Calculated properties

Task: estimate the GGA-PBEsol result for nickel at the (11-22)[1-100] symmetric tilt grain boundary in hcp ruthenium (solute concentration at the boundary of 1 atom/0.95 nm²) (remark: the same calculation in r2SCAN missed its lab check).
Answer: impurity segregation energy from substitutional solution in bulk ruthenium, energetically most favourable site (negative if bound) -0.18 eV